DFT results

Ti5Cu3 [P-4m2] by r²SCAN -> spin polarisation near the Fermi level 15.09 %, largest spin moment on one atom 0.888 μB
Ge3O4 [Pbam] by r²SCAN -> lowest optical phonon at the zone centre (negative if imaginary) 87.54 cm⁻¹, mean lattice thermal conductivity at 300 K 11.08 W/(m K), mean lattice thermal conductivity at 300 K with a single isotope of each element 11.49 W/(m K)
InZrTe [P4/nmm, #129] by HSE (remark: doubtful: it includes the strain energy of another functional's geometry) -> formation energy -0.40 eV/atom
NbW3 [P4/mmm] by GGA-PBEsol (remark: without LO-TO splitting) -> highest zone-center phonon 263 cm-1